Crystal, Symmetry, System, Functional, Remark, Surface energy σ [J m⁻²]
Mg4Mn5Te3O18 (101), P-1, -, r²SCAN+U, -, 1.07
GePN3, P21, (11-1) surface, r²SCAN, may be polar, 1.77